Calculated properties

Formula & Symmetry & Functional & Remark & ΔE_mix vs. P-43m KAg3ZrSe4 and P-43m KAg3ZrS4 [meV/atom] \\
\hline
ZrAg3KSeS3 & R3m & MS-PBEl & doubtful: the cell and its end members may not have kept one structure & -4.191 \\